| Compound | Symmetry | Case | Functional | Electron affinity [eV] |
|---|---|---|---|---|
| K2NaBi (10-10) | P6_3/mmc, #194 | 9.8-Å-thick slab | HSE06 | 2.3 |
| ordered Hf0.8Zr0.2S1.6Te0.4 | - | free-standing 2D crystal | MS0 | 5.0 |